First-principles data

the gas-phase reaction La(OiPr)3 + NH3 → La(NH2)(OiPr)2 + iPrOH by transition-state theory on ωB97M-V//PBE0-D3(BJ) (remark: not checked against measurements; the saddle lies below the separated products; the reactants first form a complex; the barrier from the reactants' complex may be much higher) -> log10 of the rate per molecule in s⁻¹ under 100 Pa of the co-reactant (200 °C) -0.7, log10 of the rate per molecule in s⁻¹ under 100 Pa of the co-reactant (300 °C) 1.1, log10 of the rate per molecule in s⁻¹ under 100 Pa of the co-reactant (400 °C) 2.3
gas-phase reaction SiHCl3 + HF → SiHFCl2 + HCl by transition-state theory on ωB97M-V//PBE0-D3(BJ) (remark: not checked against measurements; the barrier from the reactants' complex may be much higher) -> log10 of the rate per molecule in s⁻¹ under 100 Pa of the co-reactant (200 °C) -8.7, log10 of the rate per molecule in s⁻¹ under 100 Pa of the co-reactant (300 °C) -6.7, log10 of the rate per molecule in s⁻¹ under 100 Pa of the co-reactant (400 °C) -5.2
gas-phase reaction Sc(OMe)3 + H2O → Sc(OH)(OMe)2 + MeOH by transition-state theory on PBE0-D3(BJ) (remark: not checked against measurements; the saddle lies below the separated products; the reactants first form a complex; the barrier from the reactants' complex may be much higher; at the collision or kT/h limit) -> log10 of the rate per molecule in s⁻¹ under 100 Pa of the co-reactant (400 °C) 6.9
gas-phase reaction SeH2 + H2O → SeH(OH) + H2 by transition-state theory on ωB97M-V//PBE0-D3(BJ) (remark: not checked against measurements; the barrier from the reactants' complex may be much higher) -> log10 of the rate per molecule in s⁻¹ under 100 Pa of the co-reactant (200 °C) -37.3, log10 of the rate per molecule in s⁻¹ under 100 Pa of the co-reactant (300 °C) -30.1, log10 of the rate per molecule in s⁻¹ under 100 Pa of the co-reactant (400 °C) -25.1
gas-phase reaction Si(NCO)4 + H2O → Si(NCO)3(OH) + HNCO by transition-state theory on ωB97M-V//PBE0-D3(BJ) (remark: not checked against measurements; the barrier from the reactants' complex may be much higher) -> log10 of the rate per molecule in s⁻¹ under 100 Pa of the co-reactant (200 °C) -9.6, log10 of the rate per molecule in s⁻¹ under 100 Pa of the co-reactant (300 °C) -7.5, log10 of the rate per molecule in s⁻¹ under 100 Pa of the co-reactant (400 °C) -6.1
gas-phase reaction ZrI4 + HF → ZrFI3 + HI by transition-state theory on ωB97M(2)//PBE0-D3(BJ) (remark: not checked against measurements; the barrier from the reactants' complex may be much higher) -> log10 of the rate per molecule in s⁻¹ under 100 Pa of the co-reactant (200 °C) 1.7, log10 of the rate per molecule in s⁻¹ under 100 Pa of the co-reactant (300 °C) 2.1, log10 of the rate per molecule in s⁻¹ under 100 Pa of the co-reactant (400 °C) 2.3
the gas-phase reaction Rh(EtCp)(CO)2 + H2 → RhH(CO)2 + EtCpH by transition-state theory on PBE0-D3(BJ) (remark: not checked against measurements; the saddle lies below the separated products; oxidative addition wasn't searched) -> log10 of the rate per molecule in s⁻¹ under 100 Pa of the co-reactant (200 °C) -11.1, log10 of the rate per molecule in s⁻¹ under 100 Pa of the co-reactant (300 °C) -8.5, log10 of the rate per molecule in s⁻¹ under 100 Pa of the co-reactant (400 °C) -6.6
the gas-phase reaction HfMe4 + NH3 → HfMe3(NH2) + CH4 by transition-state theory on ωB97M-V//PBE0-D3(BJ) (remark: not checked against measurements; the barrier from the reactants' complex may be much higher) -> log10 of the rate per molecule in s⁻¹ under 100 Pa of the co-reactant (200 °C) -1.1, log10 of the rate per molecule in s⁻¹ under 100 Pa of the co-reactant (300 °C) -0.3, log10 of the rate per molecule in s⁻¹ under 100 Pa of the co-reactant (400 °C) 0.3